Calculated properties

bixbyite indium oxide, defect pair of Sn substituting for In and interstitial O, charge 0, spin 1/2, on the In site with 6 O at a mean 2.19 Å, about C1 symmetry, nucleus: In with 6 O at 2.09 to 2.21 Å, 3.84 Å from the atom with the most spin / HSE06 (remark: this charge is never the stable one; the isotropic part lacks core polarization) / isotropic hyperfine coupling constant a_iso for ¹¹⁵In: -41.2 MHz / ¹¹⁵In anisotropic HF coupling A_aniso (A∥ = A_iso + 2A_aniso): 3.82 MHz